HF2⁻-mediated Sn–O bond scission in the SnO2 model cluster Sn(OH)3-OSn(OH)3 in water, no additional explicit waters, 1 M etchant, path with the incoming group binding the metal first
functional: r²SCAN-D4/SMD//B3LYP-D4
remark: this method missed its lab check; the metal has fewer neighbors than in many solids, so may react far more easily than its film; the metal may hold too few waters; with so few waters the barrier may be far off; ωB97M-V's barriers on metals are below measured ones; forms with a further bridge, which can be much lower, were left out
largest free energy barrier at 25 °C measured from the reactants or any preceding minimum: 42.1 kJ mol⁻¹
log10 of the pseudo-first-order Eyring rate constant per bond in s⁻¹ at 25 °C and 1 mol/L etchant: 5.4

hexagonal lanthanum oxide, substitutional Ge on the La site, spin magnetic moments of 0 and 1 μB in charge states +1 and 0, respectively
functional: HISS
remark: one charge is never the lowest (negative U); from an extrapolated curve; such values missed their lab check
E_rel (q = 0, from the q = +1 geometry): 2.02 eV
HR factor, q = 0, starting at the q = +1 geometry: 58

N_O near the a-Al2O3/a-InGa3Zn2O8 interface, 5.2 Å into the amorphous Al2O3 from interface 1, at a site bonded to 4 Al, Fermi level at the VBM of amorphous InGa3Zn2O8, against N2 molecules and O2 molecules
functional: HSE06
remark: one site in one model; includes a wider rearrangement of the stack; not checked against measurements
defect formation energy in charge state +3: -0.10 eV
defect formation energy in charge state +2: 1.78 eV

clean InP(001)-2×4 with mixed dimers, reaction GeH4(g) → GeH3* + H* (dissociative adsorption; GeH3 goes to the In atom and H to the P atom) at the two atoms of one dimer (bare In and bare P), 2.77 nm² supercell
functional: r²SCAN+rVV10
remark: not checked against measurements
adsorption energy prior to reaction (negative values indicate binding): -0.33 eV
E_rxn of the product vs. separated reactants: -0.89 eV

SiH3N(CH3)2 adsorbed on Co/Si-terminated CoSi(100) precovered with 13.7 Si per nm², 1.17 nm² cell
functional: optB88-vdW//rev-vdW-DF2
remark: the same calculation in rev-vdW-DF2 missed its lab check on clean surfaces; an adsorbed state may be short-lived; it may split as it lands; it binds differently on the clean surface
ΔΔE_ads vs. clean surface (positive = weaker binding): 0.97 eV

InGaZnO4 in the amorphous state, In atom (bonded to 6 O; 3.61 Å from the defect) at an O vacancy holding one H (charge -1; as H on metal; the missing O was bonded to 2 Ga and 1 Zn; nearest metals Ga at 1.4 Å, Zn at 1.9 Å, Ga at 2.3 Å, Ga at 3.0 Å and Zn at 3.4 Å)
functional: LAK on r²SCAN geometries
remark: such values missed their lab check, which had only other elements; a learned potential made the glass; it may ionize in a larger cell; metals trap two of the electrons, and in HSE06 such forms are almost never as stable as charge +1
¹¹⁵In NQCC (C_Q): 241 MHz

Ga2O3 in the amorphous state, O atom (neighbours Ga at 1.81 Å (which has 4 O), Ga at 1.89 Å (5 O), Ga at 1.94 Å (5 O)), undefected host, quenched structure no. 5, broadening width 1 eV, energies corrected to reproduce the experimental peak in ZnO
functional: r²SCAN with a full core hole
remark: not checked against measurements; a learned potential made the glass
cross section at the 1st of 4 maxima in the O K-edge NEXAFS spectrum: 0.91 Mb
O K-edge absorption cross section at the 2nd of 4 peaks: 0.82 Mb
photoabsorption cross-section σ at the 3rd of 4 O K-edge peaks: 0.74 Mb
σ_abs at the 4th of 4 O K-edge maxima: 0.48 Mb

reaction of IrF5I with HI to form IrF4I2 and HF in the gas phase
functional: PW6B95-D3(BJ)//ωB97X-D3(BJ)
remark: the same calculation in ωB97M-V missed its lab check on activation energies; strong spin-orbit coupling is left out
transition-state enthalpy at 298 K relative to the separated reactants, quartet path, step 2 of 2: -67.9 kJ mol⁻¹